Computed values

Q: What does MACE-MPA-0 (machine-learned potential) give for Mn3Bi (space group Cmcm)?
A: The polycrystalline shear modulus in the Voigt-Reuss-Hill approximation is 32.69 GPa, the Young's modulus (Voigt–Reuss–Hill average) is 79.60 GPa, the Voigt-Reuss-Hill Poisson ratio ν_VRH is 0.217, the vL (polycrystal) is 3.128 km s⁻¹, the vt (polycrystal) is 1.879 km s⁻¹ and the Debye temperature from elastic constants is 241.8 K.